Computed values

Q: What does HSE give for C on N's site next to Zr on Al's site in wurtzite AlN in P63mc?
A: The total magnetic moment in charge state +3 is 1 μ_B, the total magnetic moment in charge state +1 is 1 μ_B, the total magnetic moment in charge state 0 is 0 μ_B and the total magnetic moment in charge state -1 is 1 μ_B.